1. h-boron nitride, boron-beryllium pair (B_N–Be_B), at the measured lattice, charge 0, spin 1/2, about Cs symmetry, nucleus: N with 3 B at 1.41 to 1.46 Å, 2.66 Å from the atom with the most spin, mean of 2 alike: HSE06 ¹⁴N principal hyperfine coupling constant (smallest in magnitude) -0.52 MHz, ¹⁴N A-tensor eigenvalue of intermediate magnitude -1.06 MHz, ¹⁴N HFC tensor principal value of greatest magnitude 4.10 MHz, core-polarization contribution to the ¹⁴N isotropic hyperfine coupling constant -1.63 MHz
2. beta-Si3N4 (space group P63/m), Bi on Si's site, charge 0, spin 1/2, about Cs symmetry, nucleus: N with 2 Si at 1.67 to 1.69 Å and 1 Bi at 2.11 Å, with the most spin, mean of 2 alike: HSE06 (remark: this charge is never the stable one) ¹⁴N principal hyperfine coupling constant (smallest in magnitude) 45.3 MHz, ¹⁴N A-tensor eigenvalue of intermediate magnitude 45.7 MHz, ¹⁴N HFC tensor principal value of greatest magnitude 82.2 MHz, core-polarization contribution to the ¹⁴N isotropic hyperfine coupling constant -11.5 MHz